Calculated properties

orthorhombic Pca2_1 ZrO2:Y (6.25% of cation sites) with compensating vacancies on 1.56% and additional uncompensated vacancies on 1.56% of the O sites (no applied stress, one quasirandom Zr30Y2O62 supercell, single-domain homogeneous reversal by way of the T phase (P4_2/nmc)) was studied in r2SCAN+rVV10, where its mean distance moved by the anions relative to the cations equals 0.538 angstrom and its mean effective charge of an anion over its switching displacement equals -1.97 e.

Within r2SCAN+rVV10, ZrO2 in the polar orthorhombic Pca2_1 structure with La replacing 6.25% and Ce replacing 3.12% of the cations, charge-balanced by vacancies on 1.56% of the O sites (zero stress, single Zr29La2CeO63 SQS, homogeneous polarization switching via Pbcm, O ions crossing the cation planes) is found to have a mean distance moved by the anions relative to the cations of 0.745 angstrom and a mean effective charge of an anion over its switching displacement of -2.02 e.

Within r2SCAN+rVV10, Cr-substituted polar orthorhombic ZrO2 with Cr on 6.25% of cation sites and 1.56% of the O sites vacant to compensate it (at zero stress, one Zr30Cr2O63 SQS realization, spatially uniform switching, roles of polar and spacer layers exchanged) is found to have a mean distance moved by the anions relative to the cations of 0.499 angstrom and a mean effective charge of an anion over its switching displacement of -1.96 e.

Within r2SCAN+rVV10, Pca2_1 Hf0.5Zr0.5O2:Nb with 12.5% Nb and 3.12% charge-compensating vacancies, both on the cation sublattice (zero stress, single Zr14Hf13Nb4O64 SQS, homogeneous polarization switching via Pbcm, O ions crossing the cation planes) is found to have a mean distance moved by the anions relative to the cations of 0.684 angstrom and a mean effective charge of an anion over its switching displacement of -2.04 e.

Within r2SCAN+rVV10, polar orthorhombic (Pca21) HfO2 with Y on 12.5% of the cation sites and F on 6.25% of the anion sites (stress-free, one quasi-random Hf28Y4O60F4 cell, uniform polarization reversal with the polar and spacer layers swapping roles) is found to have a mean distance moved by the anions relative to the cations of 0.551 angstrom and a mean effective charge of an anion over its switching displacement of -1.88 e.

Within r2SCAN+rVV10, Gd- and F-doped o-Hf0.5Zr0.5O2 (Pca2₁), Gd on 6.25% of cation sites and F on 3.12% of anion sites (zero stress, single Hf15Zr15Gd2O62F2 SQS, homogeneous polarization switching via Pbcm, O ions crossing the cation planes) is found to have a mean distance moved by the anions relative to the cations of 0.704 angstrom and a mean effective charge of an anion over its switching displacement of -1.96 e.

wurtzite AlN with Lu on 8.33% of the cation sites ((0001) film at -1% biaxial strain, one quasi-random Al44Lu4N48 cell, uniform polarization reversal through the layered hexagonal structure) was studied in r2SCAN+rVV10, where its mean distance moved by the anions relative to the cations equals 1.201 angstrom and its mean effective charge of an anion over its switching displacement equals -2.95 e.

Within r2SCAN+rVV10, polar orthorhombic (Pca21) HfO2 with Ce on 12.5% of the cation sites, with the dopants filling adjacent cation planes in turn, normal to the polar phase's a axis (stress-free, Hf28Ce4O64 cell, uniform polarization reversal with the polar and spacer layers swapping roles) is found to have a mean distance moved by the anions relative to the cations of 0.564 angstrom and a mean effective charge of an anion over its switching displacement of -1.92 e.

Within r2SCAN+rVV10, wurtzite ZnO with 4.17% Li and 4.17% In on the cation sublattice (zero stress, one Zn44Li2In2O48 SQS supercell, coherent switching path through the planar layered-hexagonal structure) is found to have a mean distance moved by the anions relative to the cations of 1.238 angstrom and a mean effective charge of an anion over its switching displacement of -2.00 e.

Hf0.5Zr0.5O2:Ge (Pca2₁, Ge on 6.25% of cation sites) (zero stress, single Hf15Zr15Ge2O64 SQS, homogeneous polarization switching via Pbcm, O ions crossing the cation planes) was studied in r2SCAN+rVV10, where its mean distance moved by the anions relative to the cations equals 0.788 angstrom and its mean effective charge of an anion over its switching displacement equals -2.04 e.

Within r2SCAN+rVV10, Sr-substituted polar orthorhombic ZrO2 with Sr on 3.12% of cation sites and 1.56% of the O sites vacant to compensate it ((001) film, +3% biaxial strain, Zr31SrO63 SQS cell, homogeneous polarization switching with polar and spacer layers interchanged) is found to have a mean distance moved by the anions relative to the cations of 0.442 angstrom and a mean effective charge of an anion over its switching displacement of -1.83 e.

HfO2:Ti (Pca2₁, Ti on 3.12% of cation sites) (no applied stress, one quasirandom Hf31TiO64 supercell, single-domain homogeneous reversal by way of the T phase (P4_2/nmc)) was studied in r2SCAN+rVV10, where its mean distance moved by the anions relative to the cations equals 0.571 angstrom and its mean effective charge of an anion over its switching displacement equals -1.95 e.

Within r2SCAN+rVV10, polar orthorhombic (Pca21) Hf0.5Zr0.5O2 with Ti on 6.25% of the cation sites ((111) film at +1% biaxial strain, one quasi-random Hf15Zr15Ti2O64 cell, uniform polarization reversal through the tetragonal structure) is found to have a mean distance moved by the anions relative to the cations of 0.538 angstrom and a mean effective charge of an anion over its switching displacement of -1.95 e.

Within r2SCAN+rVV10, ZrO2:Ge (Pca2₁, Ge on 6.25% of cation sites) (film orientation (001), biaxial strain -3%, one Zr30Ge2O64 SQS, switching path: uniform, via Pbcm, oxygen through the cation planes) is found to have a mean distance moved by the anions relative to the cations of 0.745 angstrom and a mean effective charge of an anion over its switching displacement of -1.97 e.

polar orthorhombic (Pca21) Hf0.5Zr0.5O2 with La on 6.25% of the cation sites and compensating vacancies on 1.56% of the O sites ((111) film at +1% biaxial strain, one quasi-random Hf15Zr15La2O63 cell, uniform polarization reversal with oxygen crossing the cation planes, through Pbcm) was studied in r2SCAN+rVV10, where its mean distance moved by the anions relative to the cations equals 0.720 angstrom and its mean effective charge of an anion over its switching displacement equals -2.03 e.

Within r2SCAN+rVV10, wurtzite ZnO containing 4.17 at.% beryllium relative to total cations (zero stress, one Zn46Be2O48 SQS supercell, coherent switching path through the planar layered-hexagonal structure) is found to have a mean distance moved by the anions relative to the cations of 1.247 angstrom and a mean effective charge of an anion over its switching displacement of -1.99 e.

Within r2SCAN+rVV10, wurtzite AlN with In on 4.17% of the cation sites (stress-free, one quasi-random Al46In2N48 cell, uniform polarization reversal through the layered hexagonal structure) is found to have a mean distance moved by the anions relative to the cations of 1.189 angstrom and a mean effective charge of an anion over its switching displacement of -2.97 e.

Fe-substituted polar orthorhombic ZrO2 with Fe on 6.25% of cation sites and 1.56% of the O sites vacant to compensate it (no applied stress, one quasirandom Zr30Fe2O63 supercell, single-domain homogeneous reversal by way of the T phase (P4_2/nmc)) was studied in r2SCAN+rVV10, where its mean distance moved by the anions relative to the cations equals 0.511 angstrom and its mean effective charge of an anion over its switching displacement equals -1.98 e.

Within r2SCAN+rVV10, Hf0.5Zr0.5O2:Sn (Pca2₁, Sn on 12.5% of cation sites) (no applied stress, one quasirandom Hf14Zr14Sn4O64 supercell, single-domain homogeneous reversal by way of the T phase (P4_2/nmc)) (remark: the tetragonal structure is no minimum here, so the path may pass by others) is found to have a mean distance moved by the anions relative to the cations of 0.544 angstrom and a mean effective charge of an anion over its switching displacement of -1.93 e.

polar orthorhombic (Pca21) ZrO2 with In on 12.5% of the cation sites and Nb on 12.5% of the cation sites (no applied stress, one quasirandom Zr24In4Nb4O64 supercell, single-domain homogeneous reversal by way of the T phase (P4_2/nmc)) was studied in r2SCAN+rVV10, where its mean distance moved by the anions relative to the cations equals 0.564 angstrom and its mean effective charge of an anion over its switching displacement equals -1.98 e.

polar orthorhombic (Pca21) HfO2 ((101)-oriented film under -2% epitaxial (biaxial) strain, coherent switching in which polar and spacer layers interchange) was studied in r2SCAN+rVV10, where its mean distance moved by the anions relative to the cations equals 0.597 angstrom and its mean effective charge of an anion over its switching displacement equals -1.96 e.

wurtzite AlN with In on 33.3% of the cation sites ((0001) film at 0% biaxial strain, one quasi-random Al32In16N48 cell, uniform polarization reversal through the layered hexagonal structure) was studied in r2SCAN+rVV10, where its mean distance moved by the anions relative to the cations equals 1.257 angstrom and its mean effective charge of an anion over its switching displacement equals -2.97 e.

wurtzite GaN with 4.17% Ca and 4.17% Ti on the cation sublattice (zero stress, one Ga44Ca2Ti2N48 SQS supercell, coherent switching path through the planar layered-hexagonal structure) was studied in r2SCAN+rVV10, where its mean distance moved by the anions relative to the cations equals 1.270 angstrom and its mean effective charge of an anion over its switching displacement equals -2.98 e.

polar orthorhombic (Pca21) ZrO2 with Al on 6.25% of the cation sites and Ta on 6.25% of the cation sites (zero stress, single Zr28Al2Ta2O64 SQS, homogeneous polarization switching via Pbcm, O ions crossing the cation planes) was studied in r2SCAN+rVV10, where its mean distance moved by the anions relative to the cations equals 0.772 angstrom and its mean effective charge of an anion over its switching displacement equals -2.02 e.

polar orthorhombic (Pca21) HfO2 with Sn on 6.25% of the cation sites and uncompensated vacancies on 3.12% of the O sites (stress-free, one quasi-random Hf30Sn2O62 cell, uniform polarization reversal with oxygen crossing the cation planes, through Pbcm) was studied in r2SCAN+rVV10, where its mean distance moved by the anions relative to the cations equals 0.673 angstrom and its mean effective charge of an anion over its switching displacement equals -2.13 e.

Within r2SCAN+rVV10, polar orthorhombic (Pca21) Hf0.5Zr0.5O2 with Gd on 12.5% of the cation sites and Ta on 12.5% of the cation sites (no applied stress, one quasirandom Hf12Zr12Gd4Ta4O64 supercell, single-domain homogeneous reversal by way of the T phase (P4_2/nmc)) is found to have a mean distance moved by the anions relative to the cations of 0.567 angstrom and a mean effective charge of an anion over its switching displacement of -1.97 e.

polar orthorhombic (Pca21) Hf0.5Zr0.5O2 with Ga on 6.25% of the cation sites and Ta on 6.25% of the cation sites (at zero stress, one Hf14Zr14Ga2Ta2O64 SQS realization, spatially uniform switching, roles of polar and spacer layers exchanged) was studied in r2SCAN+rVV10, where its mean distance moved by the anions relative to the cations equals 0.523 angstrom and its mean effective charge of an anion over its switching displacement equals -1.96 e.

Within r2SCAN+rVV10, Hf0.5Zr0.5O2:Ce (Pca2₁, Ce on 6.25% of cation sites) (Hf15Zr15Ce2O64 SQS (one configuration), (001) film strained biaxially by -3%, collective polarization reversal, o-t-o path) is found to have a mean distance moved by the anions relative to the cations of 0.599 angstrom and a mean effective charge of an anion over its switching displacement of -2.06 e.

Pca2_1 HfO2:Mo with 6.25% Mo and 3.12% charge-compensating vacancies, both on the cation sublattice (no applied stress, one quasirandom Hf29Mo2O64 supercell, single-domain homogeneous reversal by way of the T phase (P4_2/nmc)) was studied in r2SCAN+rVV10 (remark: the tetragonal structure is distorted), where its mean distance moved by the anions relative to the cations equals 0.573 angstrom and its mean effective charge of an anion over its switching displacement equals -1.94 e.

Within r2SCAN+rVV10, 6.25% Ce-substituted polar orthorhombic ZrO2 (Pca21) with layer-by-layer dopant filling of adjacent cation planes normal to b (mechanically free Zr30Ce2O64 cell, single-domain switching by way of Pbcm, oxygen traversing the cation layers) is found to have a mean distance moved by the anions relative to the cations of 0.716 angstrom and a mean effective charge of an anion over its switching displacement of -2.03 e.

Within r2SCAN+rVV10, Ca-substituted polar orthorhombic ZrO2 with Ca on 3.12% of cation sites and 1.56% of the O sites vacant to compensate it (film orientation (111), biaxial strain -1%, one Zr31CaO63 SQS, switching path: uniform, via Pbcm, oxygen through the cation planes) is found to have a mean distance moved by the anions relative to the cations of 0.687 angstrom and a mean effective charge of an anion over its switching displacement of -2.00 e.

Hf0.5Zr0.5O2:Ge (Pca2₁, Ge on 6.25% of cation sites) (film orientation (001), biaxial strain -3%, one Hf15Zr15Ge2O64 SQS, switching path: uniform, via Pbcm, oxygen through the cation planes) was studied in r2SCAN+rVV10, where its mean distance moved by the anions relative to the cations equals 0.731 angstrom and its mean effective charge of an anion over its switching displacement equals -1.98 e.